We ran binary-encounter-Bethe (BEB) theory on Hartree-Fock orbitals with an ωB97M-V threshold on gaseous As(iPr)Cl2 (name: dichloro(isopropyl)arsine) (remark: not checked against measurements) and found that its total ionisation cross section σ$_{ion}$ for 10 eV electrons is 0.0896 Å², its total ionisation cross section σ$_{ion}$ for 12 eV electrons is 0.459 Å², its total ionisation cross section σ$_{ion}$ for 15 eV electrons is 2.12 Å², its total ionisation cross section σ$_{ion}$ for 20 eV electrons is 6.19 Å², its total ionisation cross section σ$_{ion}$ for 30 eV electrons is 11.9 Å² and its total ionisation cross section σ$_{ion}$ for 50 eV electrons is 16.6 Å². We ran binary-encounter-Bethe (BEB) theory on Hartree-Fock orbitals with an ωB97M-V threshold on gaseous LaOCl (name: chlorooxolanthanum) (remark: not checked against measurements; Hartree-Fock's electronic state may differ from DFT's) and found that its total ionisation cross section σ$_{ion}$ for 10 eV electrons is 0.109 Å², its total ionisation cross section σ$_{ion}$ for 12 eV electrons is 0.785 Å², its total ionisation cross section σ$_{ion}$ for 15 eV electrons is 2.62 Å², its total ionisation cross section σ$_{ion}$ for 20 eV electrons is 5.02 Å², its total ionisation cross section σ$_{ion}$ for 30 eV electrons is 7.82 Å² and its total ionisation cross section σ$_{ion}$ for 50 eV electrons is 10.2 Å². We ran binary-encounter-Bethe (BEB) theory on Hartree-Fock orbitals with an ωB97M-V threshold on gaseous GeMeCl (name: chloro(methyl)germanium) (remark: not checked against measurements) and found that its total ionisation cross section σ$_{ion}$ for 10 eV electrons is 0.192 Å², its total ionisation cross section σ$_{ion}$ for 12 eV electrons is 0.632 Å², its total ionisation cross section σ$_{ion}$ for 15 eV electrons is 1.91 Å², its total ionisation cross section σ$_{ion}$ for 20 eV electrons is 4.32 Å², its total ionisation cross section σ$_{ion}$ for 30 eV electrons is 7.42 Å² and its total ionisation cross section σ$_{ion}$ for 50 eV electrons is 9.61 Å². When gaseous SiFBr2 (name: dibromofluorosilyl radical) is calculated with binary-encounter-Bethe (BEB) theory on Hartree-Fock orbitals with an ωB97M-V threshold (remark: not checked against measurements), the total ionisation cross section σ$_{ion}$ for 10 eV electrons is 0.103 Å², the total ionisation cross section σ$_{ion}$ for 12 eV electrons is 0.358 Å², the total ionisation cross section σ$_{ion}$ for 15 eV electrons is 1.83 Å², the total ionisation cross section σ$_{ion}$ for 20 eV electrons is 4.44 Å², the total ionisation cross section σ$_{ion}$ for 30 eV electrons is 7.90 Å² and the total ionisation cross section σ$_{ion}$ for 50 eV electrons is 10.5 Å².